DFT results

- Im-3m W(111) on R-3 Te4O9(0001): r²SCAN+rVV10 (remark: this method failed a lab check: work of separation) interfacial work of separation 3.62 J m-2
- tetragonal BaCu₂O₂(101)/cubic BN(110) stack, lattice match 2: r²SCAN+rVV10 interfacial work of separation 0.411 J m-2, shortest interatomic distance across the interface 1.92 Å, interface dipole potential step ΔV -0.878 eV
- α-Al(111)/monoclinic Ir₄Si₅(001) stack, lattice match 4: r²SCAN+rVV10 interfacial work of separation 2.78 J m-2, shortest interatomic distance across the interface 2.46 Å, V_CPD -0.804 eV
- I4/mmm In(001) on P4/mmm SrNb4O6(001): r²SCAN+rVV10 interfacial work of separation 0.915 J m-2, shortest interatomic distance across the interface 3.06 Å, V_CPD 2.24 eV
- monoclinic As₂Te₃(100)/rhombohedral NaYS₂(0001) stack: r²SCAN+rVV10 interfacial work of separation 0.251 J m-2, shortest interatomic distance across the interface 3.12 Å, interface dipole potential step ΔV 1.16 eV
- Fe(110) on fluorite-structured CaF₂(111): r²SCAN+rVV10 (remark: this method failed a lab check: a work of adhesion's change between two substrates) interfacial work of separation 0.490 J m-2, metal–substrate work of adhesion Wa (not exceeding 2σ_metal) 0.491 J m-2, wetting angle 146 degrees
- orthorhombic SrZrO₃(010)/cubic GaSb(110) stack: r²SCAN+rVV10 interfacial work of separation 0.492 J m-2, shortest interatomic distance across the interface 1.86 Å, interface dipole potential step ΔV -0.808 eV
- CsCl-type TmTl(110)/tetragonal La₂O₂Te(103) stack: r²SCAN+rVV10 (remark: this method failed a lab check: work of separation) interfacial work of separation 1.08 J m-2
- bcc Li(100)/β′-NbRu(101) stack, lattice match 4: r²SCAN+rVV10 interfacial work of separation 2.19 J m-2, shortest interatomic distance across the interface 2.61 Å, V_CPD -1.45 eV
- trigonal CaZn₂P₂(101̄1)/monoclinic As₂Te₃(001) stack: r²SCAN+rVV10 interfacial work of separation 0.552 J m-2, shortest interatomic distance across the interface 3.22 Å, interface dipole potential step ΔV -0.365 eV
- trirutile ZnSb₂O₆(101)/trigonal AlPO₄(101̄0) stack: r²SCAN+rVV10 interfacial work of separation 1.08 J m-2, shortest interatomic distance across the interface 1.76 Å, interface dipole potential step ΔV 1.11 eV
- Fm-3m Au(110) on R-3m KHoS2(10-14): r²SCAN+rVV10 (remark: this method failed a lab check: work of separation) interfacial work of separation 1.10 J m-2
- bcc Li(110)/rutile RuO₂(110) stack, lattice match 2: r²SCAN+rVV10 interfacial work of separation 3.53 J m-2, shortest interatomic distance across the interface 1.77 Å, V_CPD -2.11 eV
- cubic SrTiO₃(100)/rhombohedral LiCoO₂(101̄4) stack: r²SCAN+rVV10 interfacial work of separation 2.54 J m-2, shortest interatomic distance across the interface 1.95 Å, interface dipole potential step ΔV 0.0187 eV
- ZrSi2-type HfGe₂(010)/orthorhombic SrH₂(100) stack: r²SCAN+rVV10 (remark: this method failed a lab check: work of separation) interfacial work of separation 2.12 J m-2
- hexagonal MnAs(101̄1)/orthorhombic Cu₂GeTe₃(101) stack: r²SCAN+rVV10 interfacial work of separation 1.37 J m-2, shortest interatomic distance across the interface 2.33 Å, V_CPD -1.09 eV
- B1 NaI(100)/tetragonal SnO₂(100) stack: r²SCAN+rVV10 interfacial work of separation 0.268 J m-2, shortest interatomic distance across the interface 2.50 Å, interface dipole potential step ΔV -0.306 eV
- tetragonal MnF₂(100)/cubic GaAs(110) stack: r²SCAN+rVV10 interfacial work of separation 0.286 J m-2, shortest interatomic distance across the interface 3.01 Å, interface dipole potential step ΔV 0.535 eV
- tetragonal Pd₄S(100)/rhombohedral Ni₃S₂(213̄1) stack: r²SCAN+rVV10 interfacial work of separation 1.94 J m-2, shortest interatomic distance across the interface 2.25 Å, V_CPD -0.560 eV
- cubic LaPd₃(100)/tetragonal InGaSb₂(001) [zincblende (100)] stack: r²SCAN+rVV10 (remark: this method failed a lab check: work of separation) interfacial work of separation 2.27 J m-2
- C-type Dy₂O₃(110)/tetragonal InGaSb₂(112) [zincblende (110)] stack: r²SCAN+rVV10 interfacial work of separation 0.553 J m-2, shortest interatomic distance across the interface 1.88 Å, interface dipole potential step ΔV -1.33 eV
- P63/mmc Co(10-10) on P4/nmm PrOI(001): r²SCAN+rVV10 (remark: this method failed a lab check: work of separation) interfacial work of separation 0.501 J m-2
- trigonal HfS₂(0001)/monoclinic AlNbO₄(201̄) stack, lattice match 3: r²SCAN+rVV10 interfacial work of separation 0.180 J m-2, shortest interatomic distance across the interface 2.82 Å, interface dipole potential step ΔV -0.227 eV
- bcc Na(100)/cubic Yb(100) stack: r²SCAN+rVV10 interfacial work of separation 0.590 J m-2, shortest interatomic distance across the interface 3.64 Å
- I41/amd YSi2(103) on P63/mmc MoTe2(0001): r²SCAN+rVV10 (remark: this method failed a lab check: work of separation) interfacial work of separation 0.400 J m-2
- orthorhombic BaPd(010)/rhombohedral Ga₃PO₇(112̄0) stack: r²SCAN+rVV10 (remark: this method failed a lab check: work of separation) interfacial work of separation 2.57 J m-2
- Fm-3m Cu(111) on P-3m1 BaMg2As2(10-11): r²SCAN+rVV10 (remark: this method failed a lab check: work of separation) interfacial work of separation 1.16 J m-2
- rhombohedral Ga₃PO₇(112̄0)/B1 KI(100) stack: r²SCAN+rVV10 interfacial work of separation 0.681 J m-2, shortest interatomic distance across the interface 2.49 Å, interface dipole potential step ΔV 2.64 eV
- cubic K₂Se(110)/HfO₂(010) (Pbca) stack: r²SCAN+rVV10 interfacial work of separation 0.856 J m-2, shortest interatomic distance across the interface 2.45 Å, interface dipole potential step ΔV -2.32 eV
- R-3c AlF3(11-20) on P4mm BaTiO3(110): r²SCAN+rVV10 interfacial work of separation 1.45 J m-2, shortest interatomic distance across the interface 1.82 Å, interface dipole potential step ΔV 3.29 eV
- fcc Pd(111)/rhombohedral Bi₂Te₃(0001) stack: r²SCAN+rVV10 (remark: this method failed a lab check: work of separation) interfacial work of separation 1.94 J m-2
- orthorhombic Y₃TaO₇(100)/cubic BaSnO₃(110) stack: r²SCAN+rVV10 interfacial work of separation 1.57 J m-2, shortest interatomic distance across the interface 2.00 Å, interface dipole potential step ΔV -0.184 eV